Computed values

A surface Pt atom (bonded to 9 Pt, and to Cl of the adsorbate; 1.2 Å below the adsorbate-free surface's top heavy atom) beside reacted SiMe3Cl (split into C3H9Si (on O) and Cl (on Pt)) on Pt(111) surface with a 1/4 ML (2×2) oxygen overlayer in fcc hollow sites (θ = 0.94 nm⁻²) was studied in r²SCAN+rVV10 (remark: other products may be lower), where its shortest Pt-Pt bond distance equals 2.79 angstrom, its longest Pt–Pt bond length equals 2.81 angstrom and its Pt–Cl(ads) bond length equals 2.31 angstrom.